First-principles data

Q: What does HSE06 hybrid DFT give for Mg$_{4}$BC (P3m1) (remark: doubtful: the cell and its end members may not have kept one structure)?
A: The formation energy referenced to the P-3m1 phases of Mg$_{2}$B and Mg$_{2}$C is -163.1 meV atom⁻¹.